Calculated properties

| Compound | System | Functional | Remark | Isotropic ²⁷Al hyperfine coupling a [MHz] | Axial ²⁷Al hyperfine coupling b (A∥ = a + 2b) [MHz] |
|---|---|---|---|---|---|
| AlN | C–Li defect pair (CN–LiAl), charge -2, spin 1/2, about C3v symmetry, nucleus: Al with 4 N at 1.87 to 1.90 Å, 4.25 Å from the atom with the most spin, mean of 6 alike | r²SCAN on HSE06 geometries | the isotropic part lacks core polarization | 1.31 | 0.42 |